Simulation summary

[r2SCAN+rVV10] one bismuth atom on an unsupported 1H-WS₂ monolayer with two neighbouring sulfur vacancies on the upper side, at the highest point of the minimum-energy path through the sheet: deformation energy of the sheet = 7.81 eV
[ωB97M-V//ωB97X-D3(BJ)] gas-phase dissociative ionization e⁻ + Co(CO)(NO)(CNMe) → Co(CO)(NO)⁺ + CNMe + 2 e⁻, CNMe: methyl isocyanide (remark: not checked against measurements; spin-contaminated): thermochemical threshold energy at 0 K = 8.66 eV
[r²SCAN] cubic GaP [F4̄3m, No. 216], under uniaxial tension along [111], all other stress components relaxed: true tensile stress (at 1% tensile strain) = 1.68 GPa, true tensile stress (at 2.5% tensile strain) = 4.14 GPa, true tensile stress (at 5% tensile strain) = 7.94 GPa, true tensile stress (at 7.5% tensile strain) = 11.2 GPa, true tensile stress (at 10% tensile strain) = 13.9 GPa, true tensile stress (at 12.5% tensile strain) = 15.6 GPa
[ωB97X-D3(BJ)] gaseous CrS3, name: chromium trisulfide: harmonic wavenumber (mode 1 of 6 in ascending order) = 74 cm-1, harmonic wavenumber (mode 2 of 6 in ascending order) = 110 cm-1, harmonic wavenumber (mode 3 of 6 in ascending order) = 110 cm-1, harmonic wavenumber (mode 4 of 6 in ascending order) = 434 cm-1, harmonic wavenumber (mode 5 of 6 in ascending order) = 504 cm-1, harmonic wavenumber (mode 6 of 6 in ascending order) = 505 cm-1